Computed values

## CuSc5S8 (F-43m)
DFT-r2SCAN results
E(VB) − E(VB−1): 0.00 eV

## TlZn2F5 (Cmcm, No. 63)
DFT-r2SCAN results
E(VB) − E(VB−1): 0.00 eV

## PoO(SeO3) (Ima2, No. 46)
DFT-r2SCAN results
E(VB) − E(VB−1): 0.06 eV

## Bi3AlTe6 (Cmc21, No. 36)
r2SCAN+rVV10 results
E(VB) − E(VB−1): 0.00 eV